DFT results

TiGeO<sub>4</sub> [#141] (cell parameters taken from ZrGeO<sub>4</sub>) was studied in GGA-PBEsol, where its hole mass (harmonic mean over directions) equals 2.474 m_e, its shear modulus (Hill average) equals 50.38 GPa, its Young's modulus (Hill average) equals 130.4 GPa, its elastic constant C11 equals 156.8 GPa and its elastic constant C12 equals 23.78 GPa.

PbHg2SeTe2 [P3m1] was studied in PBE0, where its computed smallest direct gap equals 1.188 eV.

HfPtS<sub>4</sub> [#10] was studied in r²SCAN+rVV10, where its density equals 6.742 g/cm³, its mean distance to the nearest neighbour equals 2.440 Å, its lattice constant a equals 5.799 Å, its lattice constant b equals 3.593 Å, its lattice constant c equals 5.935 Å and its β of the conventional cell equals 91.69 °.

Within r²SCAN, C14 TaCo<sub>2</sub> ((0001) plane strained biaxially by +0.5%) is found to have a density of states within about 0.4 eV of the Fermi level of 1.347 states/eV per atom, an energy relative to the unstrained cell of 0.998 meV/atom and a mean in-plane stress, positive in tension of 2.533 GPa.